First-principles data

| crystal | symmetry | system | theory | remark | result |
|---|---|---|---|---|---|
| N4ScTi4 | I4/m | - | DFT (r2SCAN) | - | cell volume per atom 10.9 A^3/atom |
| Al8Fe4Zr | I4/mmm | - | DFT (r2SCAN) | - | ΔHf -0.38 eV/atom |
| Bi2Ca3O (110) surface | Cmcm | - | DFT (r2SCAN) | - | workfunction 3.89 eV |
| rock-salt barium monoxide (111) surface | Fm-3m | on: cation | DFT (r2SCAN) | with the NH3 split | energy of adsorption of NH3 at a metal or metalloid ion site -1.41 eV |
| Ga4O7Sr | C2/c | C at an interstitial site | DFT (r2SCAN) | - | C binding energy (one added atom) -3.72 eV; volume change on inserting one C atom 10.4 Å3; difference in total cell magnetic moment (with minus without one interstitial C atom) 0.00 Bohr magnetons |
| BaLiP (0001) surface | P63/mmc | - | r2SCAN+rVV10 | - | surface energy σ 0.82 J m-2 |
| Ga2Si2O7 | C2/c | (11-1) surface | G₀W₀@r2SCAN, with the vacuum from r2SCAN | - | IP (G0W0, most stable surface) 10.26 eV; electron affinity χ of the lowest-energy surface from G_0W_0 3.01 eV |
| Al4Ba7Sb9 | Pmmn | - | r2SCAN+rVV10 | - | bulk modulus B 35 GPa |